Computed values

compound; functional; remark; result
decomposition step of surface-bound cyclic C(CHCH)CH(O)CHCHCHCH to cyclic C(CHC)CH(O)CHCHCHCH plus adsorbed H on Ru(10-15); optB88-vdW//rev-vdW-DF2; the same calculation in rev-vdW-DF2 missed its lab check; ETS − EIS, with the adsorbed reactant as initial state 0.06 eV
the reaction CF4* → CF3* + F* on Mo(110); rev-vdW-DF2; this method missed its lab check; "ETS − EIS, with the adsorbed reactant as initial state 1.06 eV; transition-state energy relative to the gas-phase reactant 0.92 eV"
dissociation step *Zn(C₂H₅)F → *ZnF + *C₂H₅ on the (111) facet of Ir; rev-vdW-DF2; this method missed its lab check; "ETS − EIS, with the adsorbed reactant as initial state 0.30 eV; transition-state energy relative to the gas-phase reactant -1.03 eV"
reaction Rh(EtCp)* → Rh* + (EtCp)* on Rh(111); optB88-vdW//rev-vdW-DF2; "the same calculation in rev-vdW-DF2 missed its lab check; DFT didn't follow the whole path"; ETS − EIS, with the adsorbed reactant as initial state 1.00 eV